We ran HSE06 on the silicon–vacancy complex (SiGa–VGa) in zinc-blende GaAs (charge 0, spin 1, about C1 symmetry, nucleus: Ga with 4 As at 2.45 to 2.52 Å, 5.95 Å from the atom with the most spin) (remark: the ground state is unsure; the isotropic part lacks core polarization) and found that its ⁶⁹Ga isotropic hyperfine coupling is 33.3 MHz and its axial hyperfine coupling constant b of ⁶⁹Ga (with A∥ = a + 2b) is 3.45 MHz.

We ran DD-PBE0 on HSE06 geometries on the beryllium–zinc complex (BeGa–ZnGa) in wurtzite GaN (charge -1, spin 1/2, about C1 symmetry, nucleus: Ga with 4 N at 1.95 to 1.97 Å, 4.59 Å from the atom with the most spin) (remark: the isotropic part lacks core polarization) and found that its ⁶⁹Ga isotropic hyperfine coupling is 3.11 MHz and its axial hyperfine coupling constant b of ⁶⁹Ga (with A∥ = a + 2b) is 4.74 MHz.

We ran PBEsol on HSE06 geometries on Li on Ga's site in beta-Ga2O3 (C2/m) (charge +1, spin 3/2, on the Ga site with 4 O at a mean 1.84 Å, about Cs symmetry, nucleus: Ga with 6 O at 1.93 to 2.06 Å, 4.39 Å from the atom with the most spin, mean of 2 alike) (remark: the ground state is unsure; the isotropic part lacks core polarization) and found that its ⁶⁹Ga isotropic hyperfine coupling is -19.6 MHz and its axial hyperfine coupling constant b of ⁶⁹Ga (with A∥ = a + 2b) is -0.19 MHz.